Na6MnI2Br6 (Fm-3m) was studied in r2SCAN+U+rVV10, where its mean Bader effective charge QB of Na equals 0.87 e, its mean Bader effective charge QB of Mn equals 1.36 e, its mean Bader effective charge QB of I equals -0.84 e and its mean Bader effective charge QB of Br equals -0.82 e.
Within DFT (r2SCAN), PdAs (Pnma, orthorhombic) is found to have a mean Bader effective charge QB of Pd of -0.06 e and a mean Bader effective charge QB of As of 0.06 e.
AgIn₂Ga (P4/mmm, tetragonal) was studied in DFT (r2SCAN), where its mean Bader effective charge QB of Ag equals -0.26 e, its mean Bader effective charge QB of In equals 0.17 e and its mean Bader effective charge QB of Ga equals -0.07 e.
Ca₂Cu₃AgAs₄ (P4̄m2, tetragonal) was studied in DFT (r2SCAN), where its mean Bader effective charge QB of Ca equals 1.45 e, its mean Bader effective charge QB of Cu equals 0.05 e, its mean Bader effective charge QB of Ag equals -0.07 e and its mean Bader effective charge QB of As equals -0.75 e.
Within r2SCAN+rVV10, K₂TlTe₂ (Ibam, orthorhombic) is found to have a mean Bader effective charge QB of K of 0.80 e, a mean Bader effective charge QB of Tl of 0.28 e and a mean Bader effective charge QB of Te of -0.95 e.
Within DFT (r2SCAN), Y₃Mg₃IrPd₂ (P6̄2m, hexagonal) is found to have a mean Bader effective charge QB of Y of 1.60 e, a mean Bader effective charge QB of Mg of 1.40 e, a mean Bader effective charge QB of Ir of -3.86 e and a mean Bader effective charge QB of Pd of -2.58 e.
CeY₂UO₈ (Pmmm, orthorhombic) was studied in DFT (r2SCAN), where its mean Bader effective charge QB of Ce equals 2.40 e, its mean Bader effective charge QB of Y equals 2.27 e, its mean Bader effective charge QB of U equals 2.99 e and its mean Bader effective charge QB of O equals -1.24 e.
Within DFT (r2SCAN), La₃PdN (Pnma, orthorhombic) is found to have a mean Bader effective charge QB of La of 1.29 e, a mean Bader effective charge QB of Pd of -2.04 e and a mean Bader effective charge QB of N of -1.82 e.
Sc₄PdInAl₂ (R3̄m, rhombohedral) was studied in DFT (r2SCAN), where its mean Bader effective charge QB of Sc equals 1.42 e, its mean Bader effective charge QB of Pd equals -1.92 e, its mean Bader effective charge QB of In equals -1.35 e and its mean Bader effective charge QB of Al equals -1.21 e.
Within r2SCAN+rVV10, Li₂HgSnSe₄ (I4̄2m, tetragonal) is found to have a mean Bader effective charge QB of Li of 0.88 e, a mean Bader effective charge QB of Hg of 0.44 e, a mean Bader effective charge QB of Sn of 1.32 e and a mean Bader effective charge QB of Se of -0.88 e.
Ta₄W₅Mo₄ (C2/m, monoclinic) was studied in DFT (r2SCAN), where its mean Bader effective charge QB of Ta equals 0.48 e, its mean Bader effective charge QB of W equals -0.27 e and its mean Bader effective charge QB of Mo equals -0.15 e.
Sr₂ZnSbS₅ (Cmc2₁, orthorhombic) was studied in DFT (r2SCAN), where its mean Bader effective charge QB of Sr equals 1.55 e, its mean Bader effective charge QB of Zn equals 0.92 e, its mean Bader effective charge QB of Sb equals 1.44 e and its mean Bader effective charge QB of S equals -1.09 e.
Within DFT (r2SCAN), Sc6Pt5In (Cmmm) is found to have a mean Bader effective charge QB of Sc of 1.64 e, a mean Bader effective charge QB of Pt of -1.86 e and a mean Bader effective charge QB of In of -0.54 e.
Tl₃Y₂ScS₆ (C2/m, monoclinic) was studied in r2SCAN+rVV10, where its mean Bader effective charge QB of Tl equals 0.62 e, its mean Bader effective charge QB of Y equals 2.01 e, its mean Bader effective charge QB of Sc equals 1.88 e and its mean Bader effective charge QB of S equals -1.29 e.
TlFeS2 (C2/m) was studied in DFT (r2SCAN), where its mean Bader effective charge QB of Tl equals 0.67 e, its mean Bader effective charge QB of Fe equals 1.08 e and its mean Bader effective charge QB of S equals -0.88 e.
Within DFT (r2SCAN), SmMgPt (P-62m) is found to have a mean Bader effective charge QB of Sm of 1.46 e, a mean Bader effective charge QB of Mg of 1.42 e and a mean Bader effective charge QB of Pt of -2.88 e.
Sc₂InPuO₈ (Cmmm, orthorhombic) was studied in r2SCAN+U, where its mean Bader effective charge QB of Sc equals 2.13 e, its mean Bader effective charge QB of In equals 2.01 e, its mean Bader effective charge QB of Pu equals 2.80 e and its mean Bader effective charge QB of O equals -1.14 e.
Within DFT (r2SCAN), MgZnNI (Pnma, orthorhombic) is found to have a mean Bader effective charge QB of Mg of 1.69 e, a mean Bader effective charge QB of Zn of 0.96 e, a mean Bader effective charge QB of N of -1.84 e and a mean Bader effective charge QB of I of -0.82 e.
WFe₄Ru (F4̄3m, cubic) was studied in DFT (r2SCAN), where its mean Bader effective charge QB of W equals 0.52 e, its mean Bader effective charge QB of Fe equals -0.01 e and its mean Bader effective charge QB of Ru equals -0.47 e.
SrRhV₂O₈ (P3̄m1, trigonal) was studied in DFT (r2SCAN), where its mean Bader effective charge QB of Sr equals 1.71 e, its mean Bader effective charge QB of Rh equals 1.82 e, its mean Bader effective charge QB of V equals 2.25 e and its mean Bader effective charge QB of O equals -1.01 e.
Within r2SCAN+U, K₃USi₂O₈ (P3̄m1, trigonal) is found to have a mean Bader effective charge QB of K of 0.87 e, a mean Bader effective charge QB of U of 2.96 e, a mean Bader effective charge QB of Si of 3.30 e and a mean Bader effective charge QB of O of -1.52 e.
Rb₆ZnTe₄ (P6₃mc, hexagonal) was studied in r2SCAN+rVV10, where its mean Bader effective charge QB of Rb equals 0.76 e, its mean Bader effective charge QB of Zn equals 0.57 e and its mean Bader effective charge QB of Te equals -1.29 e.
Within DFT (r2SCAN), Fe₆AlSi₅ (Immm, orthorhombic) is found to have a mean Bader effective charge QB of Fe of -0.73 e, a mean Bader effective charge QB of Al of 2.28 e and a mean Bader effective charge QB of Si of 0.42 e.
Within r2SCAN+rVV10, C4H12N12Na2O6 (C2/m) is found to have a mean Bader effective charge QB of Na of 0.89 e, a mean Bader effective charge QB of C of 1.08 e, a mean Bader effective charge QB of O of -1.28 e, a mean Bader effective charge QB of N of -0.49 e and a mean Bader effective charge QB of H of 0.62 e.
Within DFT (r2SCAN), Sc5Rh6Cu (Immm) is found to have a mean Bader effective charge QB of Sc of 1.56 e, a mean Bader effective charge QB of Rh of -1.29 e and a mean Bader effective charge QB of Cu of -0.06 e.
Within DFT (r2SCAN), Sc5Ti (Cmmm) is found to have a mean Bader effective charge QB of Sc of 0.48 e and a mean Bader effective charge QB of Ti of -2.14 e.
Zr₂Ge (Pnma, orthorhombic) was studied in DFT (r2SCAN), where its mean Bader effective charge QB of Zr equals 0.97 e and its mean Bader effective charge QB of Ge equals -1.95 e.
Y₄Zn₅Ge₆ (Cmc2₁, orthorhombic) was studied in DFT (r2SCAN), where its mean Bader effective charge QB of Y equals 1.67 e, its mean Bader effective charge QB of Zn equals 0.11 e and its mean Bader effective charge QB of Ge equals -1.20 e.
Within r2SCAN+U, MgNiSnO₄ (Imma, orthorhombic) is found to have a mean Bader effective charge QB of Mg of 1.75 e, a mean Bader effective charge QB of Ni of 1.31 e, a mean Bader effective charge QB of Sn of 2.53 e and a mean Bader effective charge QB of O of -1.40 e.
Within DFT (r2SCAN), SrMnFeC2 (I-4m2) is found to have a mean Bader effective charge QB of Sr of 1.38 e, a mean Bader effective charge QB of Mn of 0.93 e, a mean Bader effective charge QB of Fe of 0.60 e and a mean Bader effective charge QB of C of -1.46 e.
Within DFT (r2SCAN), Ti3Pd2In2 (R-3m) is found to have a mean Bader effective charge QB of Ti of 1.00 e, a mean Bader effective charge QB of Pd of -1.25 e and a mean Bader effective charge QB of In of -0.24 e.
Sb₂SiTe₄ (R3̄m, rhombohedral) was studied in r2SCAN+rVV10, where its mean Bader effective charge QB of Sb equals 0.57 e, its mean Bader effective charge QB of Si equals 0.44 e and its mean Bader effective charge QB of Te equals -0.40 e.